Computed values

(103)-oriented Ca2PdH4 surface [I4/mmm, #139] by r2SCAN+rVV10 -> ionization potential 3.90 eV